Formula  Space group  Case  Theory  Density of states N(E) averaged over approximately EF ± 0.2 eV [states/eV per atom]
Y3CoAl3Sn2(10-10) surface  #189  18.6 Å thin film  DFT (PBEsol)  0.430